compound, space group, functional, remark, bulk modulus B0 [GPa]
MgAgInTe3, Cm, HSE03, -, 38
In2LuAlSe6, "R3, #146", PBEsol, -, 68
TiIrSi2, "Pmc2_1, #26", PBEsol, -, 188
Ti6PtTe2, "P-62m, #189", PBEsol, -, 136
SrCaFe4Ge4, "Cmmm, #65", PBEsol, -, 99
TiNiGa, "I4mm, #107", HSE06, -, 156
Mg5S4Te, "I-4m2, #119", PBE0-1/3, -, 55
CoInSb, "F-43m, #216", HISS, -, 116
Ti2WCu, "P4/mmm, #123", EAM (force field), doubtful: it relaxed to a cell whose proportions differ from the given one's by over 8%, 159
W3NbC2N2, "Pmm2, #25", PBEsol, -, 385
Ta4WMoAg2, "Amm2, #38", PBEsol, -, 208
Ga4C2SSe, "I-4, #82", PBEsol, -, 108